Calculated properties

We ran scalar-relativistic r²SCAN on an isolated pair of neutral B and Ga atoms (lowest electronic state found, spin-unrestricted) and found that its mean-square total spin ⟨S²⟩ at a distance of 0.8 Å is 2.01, its mean-square total spin ⟨S²⟩ at a distance of 0.9 Å is 2.01, its mean-square total spin ⟨S²⟩ at a distance of 1 Å is 2.01, its mean-square total spin ⟨S²⟩ at a distance of 1.1 Å is 2.01, its mean-square total spin ⟨S²⟩ at a distance of 1.2 Å is 2.01 and its mean-square total spin ⟨S²⟩ at a distance of 1.3 Å is 2.07.
When a pair of neutral Mn and Au atoms in vacuum (lowest state identified, spin-unrestricted SCF) is calculated with scalar-relativistic r²SCAN, the mean-square total spin ⟨S²⟩ at a distance of 2.2 Å is 12.02.